Simulation summary

With DFT (r2SCAN), we obtain for HfMnAl₂ (Cmcm) a N(EF) including spin-orbit coupling of 0.27 per eV per atom and a cohesive energy including spin-orbit coupling of 4.47 eV/atom.
With DFT (r2SCAN), we obtain for Ce2TaIr4Si3 (P-4m2) a N(EF) including spin-orbit coupling of 0.85 per eV per atom.
Calculations on AgAu7Ga2 (I4/mmm) with DFT (r2SCAN) yield a N(EF) including spin-orbit coupling of 0.32 per eV per atom.
With r2SCAN+rVV10, we obtain for InSnSb (R3m) a N(EF) including spin-orbit coupling of 0.40 per eV per atom.
With DFT (r2SCAN), we obtain for LiMg2Tl (Fm-3m) a N(EF) including spin-orbit coupling of 0.23 per eV per atom.
Calculations on TiRhIrGa (F4̄3m) with DFT (r2SCAN) yield a N(EF) including spin-orbit coupling of 0.46 per eV per atom.
Calculations on PtSi₂ (C2/m) with DFT (r2SCAN) yield a N(EF) including spin-orbit coupling of 0.18 per eV per atom and a cohesive energy including spin-orbit coupling of 5.14 eV/atom.
Calculations on Cu₂Au₂Zn₃ (R3̄m) with DFT (r2SCAN) yield a N(EF) including spin-orbit coupling of 0.25 per eV per atom.
With DFT (r2SCAN), we obtain for Rh₁₂IrPt₃ (P4/mmm) a N(EF) including spin-orbit coupling of 1.34 per eV per atom and a cohesive energy including spin-orbit coupling of 5.34 eV/atom.
Calculations on CuAg₃Au₄ (I4/mmm) with DFT (r2SCAN) yield a N(EF) including spin-orbit coupling of 0.26 per eV per atom.
With r2SCAN+rVV10, we obtain for Sc₂SeI₂ (R3̄m) a N(EF) including spin-orbit coupling of 0.39 per eV per atom.
With DFT (r2SCAN), we obtain for Cu₅AgAu₄ (Pmmm) a N(EF) including spin-orbit coupling of 0.29 per eV per atom.
With DFT (r2SCAN), we obtain for Pd₁₄CuSn (Amm2) a N(EF) including spin-orbit coupling of 1.21 per eV per atom.
Calculations on Hf₆CoSn₂ (P6̄2m) with DFT (r2SCAN) yield a N(EF) including spin-orbit coupling of 0.65 per eV per atom.
Calculations on SrLa₄Te₆ (Cmcm) with r2SCAN+rVV10 yield a N(EF) including spin-orbit coupling of 0.36 per eV per atom.
Calculations on CaAu₄Zn₂Al (R3̄m) with DFT (r2SCAN) yield a N(EF) including spin-orbit coupling of 0.32 per eV per atom.